Computed values

reaction Mo(CH2CHCH2)Cp(CO)2* → Mo(CH2CHCH2)(CO)2* + (Cp)* on Mo(321) precovered with 10.8 H per nm², cell cross-section 1.67 nm^2 | harmonic transition-state theory on RPBE//rev-vdW-DF2 (remark: an adsorbate's ring lies on the surface, and has nearly left its metal; the barrier may be too high, as the path starts above the reactants' lowest state; may be too fast, as any rise to the separated fragments isn't counted; the reactant is unbound in this method, so this means little) | log10 k_fwd (s⁻¹) at 200 °C 10.1 | log10 k_fwd (s⁻¹) at 300 °C 10.8 | log10 k_fwd (s⁻¹) at 400 °C 11.2
surface reaction CH3CH(CH3)OH(ads) → CH3C(CH3)OH(ads) + H(ads) on Cp-covered Rh(111) (1.9 Cp nm⁻²), cell cross-section 1.57 nm^2 | harmonic transition-state theory on rev-vdW-DF2 (remark: this method missed its lab check on clean surfaces' barriers; may be too fast, as any rise to the separated fragments isn't counted) | log10 k_fwd (s⁻¹) at 200 °C 6.3 | log10 k_fwd (s⁻¹) at 300 °C 7.5 | log10 k_fwd (s⁻¹) at 400 °C 8.3
elementary step Ir(acac)(CO)2* → Ir(CO)2* + acac* on Ir(211) predosed with O to 7.7 per nm², 1.82 nm² cell, acac: acetylacetonate | harmonic transition-state theory on optB88-vdW//rev-vdW-DF2 (remark: the same calculation in rev-vdW-DF2 missed its lab check on clean surfaces' barriers; an adsorbed state may be short-lived; it may split as it lands; may be too fast, as any rise to the separated fragments isn't counted) | log10 k_fwd (s⁻¹) at 200 °C 6.1 | log10 k_fwd (s⁻¹) at 300 °C 7.5 | log10 k_fwd (s⁻¹) at 400 °C 8.4
dissociation of Ru(acac)3* into Ru(acac)2* and acac* on Ru(10-15) with 5.9 preadsorbed Al atoms per nm², 1.69 nm² cell, acac: acetylacetonate | harmonic transition-state theory on rev-vdW-DF2 (remark: this method missed its lab check on clean surfaces' barriers; a lower path, on which other bonds change too, may exist; may be too fast, as any rise to the separated fragments isn't counted) | log10 k_fwd (s⁻¹) at 200 °C -2.2 | log10 k_fwd (s⁻¹) at 300 °C 0.6 | log10 k_fwd (s⁻¹) at 400 °C 2.6 | log10 of the reaction probability per gas-surface collision at 300 °C 0.0